First-principles data

rev-vdW-DF2 gives Al(N(CH3)2)(acac) adsorbed on Al/Ir-terminated IrAl(110) (acac: acetylacetonate) a shortest bond from adsorbate Al to surface Ir of 2.41 Å, a shortest bond from adsorbate Al to surface Al of 2.85 Å, a shortest bond from adsorbate N to surface Al of 2.07 Å, a longest C-C bond length within the adsorbate of 1.49 Å, a longest Al-O bond length within the adsorbate of 1.84 Å and a C-O bond length within the adsorbate of 1.30 Å. r²SCAN+rVV10 predicts that Al(NMe2)3 adsorbed on bare Ir(111) (non-dissociative adsorption, θ = 0.98 nm⁻²) has a shortest bond from adsorbate Al to surface Ir of 2.50 Å, a shortest bond from adsorbate N to surface Ir of 2.17 Å, a largest change in Al-N bond length on adsorption of 0.156 Å and a largest change in C-N bond length on adsorption of 0.027 Å.